Simulation summary

PBEsol gives hcp La a near-Fermi-level density of states (DOS, window half-width ≈ 0.2 eV) of 1.833 states/eV per atom and a ⟨v_F⟩ of 3.779 10⁵ m/s.
PBE+D3(BJ) gives ordered ReS₁.₅Te₀.₅ (P3m1) a near-Fermi-level density of states (DOS, window half-width ≈ 0.2 eV) of 0.685 states/eV per atom, an electron spin polarization in an energy window around E_F of 19.60 % and a highest spin moment of any atom of 0.470 μ_B.
r2SCAN predicts that Co₃Fe₃Mn₂ (Pmm2) (uniaxial [100] strain of +3.6%) has a near-Fermi-level density of states (DOS, window half-width ≈ 0.2 eV) of 0.965 states/eV per atom, an electron spin polarization in an energy window around E_F of -49.75 % and a highest spin moment of any atom of 2.981 μ_B.
r2SCAN gives MoSi2-type AlAu₂ (I4/mmm) a near-Fermi-level density of states (DOS, window half-width ≈ 0.2 eV) of 0.221 states/eV per atom and a ⟨v_F⟩ of 12.33 10⁵ m/s.
PBEsol predicts that AgInTe₂ (R3m) (+1.6% isotropic strain within the (112̄0) plane) has a near-Fermi-level density of states (DOS, window half-width ≈ 0.2 eV) of 0.212 states/eV per atom and a ⟨v_F⟩ of 3.233 10⁵ m/s.
PBE predicts that Ga₄Pd₄SrZr (P4mm) (-4.5% biaxial strain parallel to (001), zero out-of-plane strain) has a near-Fermi-level density of states (DOS, window half-width ≈ 0.2 eV) of 0.567 states/eV per atom, an E(ε) − E(0) of 55.03 meV atom⁻¹ and a half-trace of the in-plane stress tensor (compression negative) of -11.36 GPa.
PBE predicts that Cu₃Ge (P6̄m2) (-1.5% isotropic strain within the (0001) plane) has a near-Fermi-level density of states (DOS, window half-width ≈ 0.2 eV) of 0.289 states/eV per atom, a ⟨v_F⟩ of 10.23 10⁵ m/s and a half-trace of the in-plane stress tensor (compression negative) of -3.088 GPa.
SCAN gives L21 GeMnNi₂ (at 2.5 GPa) a near-Fermi-level density of states (DOS, window half-width ≈ 0.2 eV) of 0.529 states/eV per atom, a ⟨v_F⟩ of 5.146 10⁵ m/s, an electron spin polarization in an energy window around E_F of -18.76 % and a highest spin moment of any atom of 3.771 μ_B.